Calculations on C on O's site in monoclinic ZrO2 in P21/c (charge +3, spin 1/2, on the O site with 3 Zr at a mean 2.09 Å, about C1 symmetry, nucleus: Zr with 6 O at 2.06 to 2.21 Å and 1 C at 2.33 Å, 2.33 Å from the atom with the most spin) with r2SCAN on HSE06 geometries (remark: the isotropic part is numerically unsure by about 3 MHz; the isotropic part lacks core polarization; in a test radical the isotropic part was over 25% off the all-electron value) yield an isotropic component of the ⁹¹Zr hyperfine tensor of -4.06 MHz.